| formula | system | theory | remark | result |
|---|---|---|---|---|
| C diffusion along the coincidence interface of Ru(0001) with N-terminated WC-type TaN(0001) | 16:13 supercell match, relative rotation 13.9°, with the strain (2.2% and 2.2%) applied to TaN | r2SCAN | this method missed its lab check; an idealized interface | total activation energy for diffusion along [2-1-10] 1.59 eV; total activation energy for diffusion along [01-10] 1.59 eV; activation energy difference relative to bulk diffusion, along the easiest direction 0.14 eV; Qgb,min − Q_bulk + E_seg -0.49 eV |
| N absorbed interstitially just under the Al-terminated Al3Ta(110) surface | N adlayer at 4.3 at./nm² (3 at./cell), most weakly held atom buried at its energetically preferred site 2.15–5 Å down, rest of the layer still on the surface | BEEF-vdW on rescaled rev-vdW-DF2 geometries | the same calculation in rev-vdW-DF2 missed its lab check on pure metals | relative energy vs. surface N 1.17 eV |